First-principles data

4-layer MoS2 with AbA BcB CaC AbA stacking, stacking read from the bottom up, capitals denote anions, electrostatically doped in a symmetric double-gate geometry, carrier temperature 300 K, ions clamped by LDA (remark: not checked against measurements) -> share of the carriers on layer 3 from the bottom with 1×10¹³ electrons per cm² 0.21, share of the carriers on layer 4 from the bottom with 1×10¹³ electrons per cm² 0.06, share of the carriers on layer 1 from the bottom with 3×10¹³ electrons per cm² 0.34, share of the carriers on layer 2 from the bottom with 3×10¹³ electrons per cm² 0.33, share of the carriers on layer 3 from the bottom with 3×10¹³ electrons per cm² 0.23, share of the carriers on layer 4 from the bottom with 3×10¹³ electrons per cm² 0.11
a 4-layer stack of WSe2 in AbA BcB AbA BcB stacking, sites lettered from the bottom, anions in capitals, doped by two symmetric gates, carriers at 300 K, atoms held fixed by r2SCAN+rVV10 (remark: not checked against measurements) -> share of the carriers on layer 3 from the bottom with 1×10¹³ electrons per cm² 0.36, share of the carriers on layer 4 from the bottom with 1×10¹³ electrons per cm² 0.16, share of the carriers on layer 1 from the bottom with 3×10¹³ electrons per cm² 0.27, share of the carriers on layer 2 from the bottom with 3×10¹³ electrons per cm² 0.22, share of the carriers on layer 3 from the bottom with 3×10¹³ electrons per cm² 0.28, share of the carriers on layer 4 from the bottom with 3×10¹³ electrons per cm² 0.22
4-layer MoSe2 with AbA BcB CaC AbA stacking, stacking read from the bottom up, capitals denote anions, electrostatically doped in a symmetric double-gate geometry, carrier temperature 300 K, ions clamped by rev-vdW-DF2 (remark: not checked against measurements) -> share of the carriers on layer 3 from the bottom with 1×10¹³ electrons per cm² 0.24, share of the carriers on layer 4 from the bottom with 1×10¹³ electrons per cm² 0.08, share of the carriers on layer 1 from the bottom with 3×10¹³ electrons per cm² 0.30, share of the carriers on layer 2 from the bottom with 3×10¹³ electrons per cm² 0.32, share of the carriers on layer 3 from the bottom with 3×10¹³ electrons per cm² 0.25, share of the carriers on layer 4 from the bottom with 3×10¹³ electrons per cm² 0.14